Within PBEsol, Hf6Ta4AlGaC4 (space group Cm) is found to have a mean bond length at the Al site for 12-fold coordination of 3.019 Å and a mean bond length at the Ga site for 12-fold coordination of 3.017 Å.
Zn5SSe3Te (space group R3m, no. 160) was studied in HSE06, where its a-axis lattice constant equals 4.057 Å, its c lattice constant equals 49.71 Å, its mass per unit volume equals 5.087 g/cc, its average distance from each atom to its closest neighbor equals 2.451 Å and its minimum interatomic distance equals 2.337 Å.
Within HSE06, titanium disilicide (space group P3212, no. 153) is found to have a DOS near EF (about ±0.4 eV) of 0.313 states/eV per atom.
A (001) film of MgRhZn (about 14 Å thick (on the ordered crystal's own axes), with Cd for the outermost Mg) was studied in PBEsol, where its vacuum work function equals 4.32 eV.
Within BEEF-vdW, Ge on the C site (site 6 of 7) in V2Nb3Ta2C7 (space group R3m, no. 160) (4.76% Ge) is found to have a DOS near EF (about ±0.4 eV) of 0.453 states/eV per atom.
Nb on the Co site in Co3Si (space group P63/mmc, no. 194) (1 in 18) was studied in HISS, where its DOS near EF (about ±0.4 eV) equals 0.321 states/eV per atom.
The (110) surface of TiPdZnAl (space group F-43m) (10.9 Å film) was studied in MS-PBEl, where its vacuum work function equals 4.36 eV.
Within LDA, the (001) surface of CuSn2 (space group Pnma) (17.6 Å film) is found to have a DOS near EF (about ±0.2 eV) of 0.392 states/eV per atom.
Within HSE06, the (010) surface of Y2PtGa2 (space group C2/m) (6.4 Å film) is found to have a DOS near EF (about ±0.2 eV) of 0.612 states/eV per atom.
A neutral Cr-on-W antisite defect in WCrB (space group Pnma, no. 62) (24-atom cell, from the pure elements) was studied in PET-OMat-S (machine-learned potential), where its formation enthalpy equals 0.36 eV.
a (010)-oriented alpha-lithium azide surface (9.9 Å film) was studied in TASK, where its electron affinity equals 0.93 eV.
Sb on the Ge site (site 2 of 2) in Pd2Ge (space group P31m, no. 157) (1 in 9) was studied in PBEsol, where its ΔE_sub equals 0.33 eV.
Sr3Zn2Sn4 (space group C2/m, no. 12) was studied in PBEsol, where its cell volume per atom equals 27.3 A^3/atom.
A neutral Y vacancy (site 2 of 2) in YNiB4 (space group I4/mmm, no. 139) (24-atom cell) was studied in r2SCAN-L, where its DOS near EF (about ±0.4 eV) equals 0.253 states/eV per atom.
Within HSE06, the (110) surface of Ba2YMoO6 (space group Fm-3m) (8.8 Å film) is found to have a vacuum work function of 2.82 eV.
a (101)-oriented La2Ni2Ag surface (space group P4/mbm, no. 127) (6.8 Å film) was studied in HSE06 (remark: doubtful: it includes the strain energy of another functional's geometry), where its surface formation energy equals 1.07 J/m².